* Cs$_{2}$InCrBr$_{6}$ [Fm$\bar{3}$m, #225], neutral O$_\text{i}$, 30-atom cell: HSE06 (remark: not the ground state; doubtful: two programs disagree under PBEsol) largest spin moment on one atom 3.667 μB
* V$_{6}$IrGe [Pm$\bar{3}$, #200], Zn$_\text{Ge}$, 1 in 4: HSE06 substitution energy 1.47 eV
* BaMgS$_{2}$O$_{8}$ [R$\bar{3}$, #148]: LDA (remark: doubtful: it includes the strain energy of another functional's geometry) energy of formation -2.46 eV/atom
* Ti$_{2}$Sn$_{3}$SSe$_{9}$ [P1, #1], Br$_\text{Se}$ (site 6 of 9), 1 in 18: r²SCAN+D3(BJ) (remark: doubtful: it includes the strain energy of another functional's geometry) substitution energy -1.19 eV
* Sr$_{2}$Pb$_{4}$TeSe$_{5}$ [C2, #5]: HSE06 volume 30.9 Å³/atom
* Y$_{2}$Ir$_{3}$Ga [R$\bar{3}$m, #166], neutral V$_\text{Y}$, 24-atom cell: PBEsol (remark: doubtful: the average over energy may be far from the value at the Fermi level itself, and can even change the other way) density of states within about 0.4 eV of the Fermi level 0.696 states/eV per atom
* Y$_{2}$PtGa$_{2}$, (010)-oriented slab, about 8 Å thick (on the ordered crystal's own axes), with Pb for the outermost Ga: HSE06 work function 3.83 eV
* BiRhBr$_{6}$, neutral V$_\text{Bi}$ in a sheet, 32-atom cell, from the pure elements: PBEsol defect formation energy 4.65 eV
* LaYAuZn (110) [P4mm, #99], 10.2 Å film: HSE06 theoretical band gap 0.00 eV
* Rb$_{2}$SrZn$_{2}$Se$_{4}$ [C2/m, #12]: PBEsol volume 28.7 Å³/atom
* CuMnBiSe3 [P21/m], (100) surface, 15.1 Å film: HSE06 (remark: not the ground state) ionization energy 4.81 eV
* Cs2KIrF6 [Fm-3m]: WC mean electron mass 1.62 m_e